Calculated properties

* TaNb3As2Bi2 (Pmm2): PET-OMat-S (machine-learned potential) (remark: without LO-TO splitting) highest Γ-point phonon frequency 242 cm-1